We ran HSE06@PBE on moissanite-6H (SiC) (initial space group P63mc, form 1) and found that its calculated bandgap is 2.97 eV. Experiment gives it a band gap of 3.02 eV (6H, 298 K).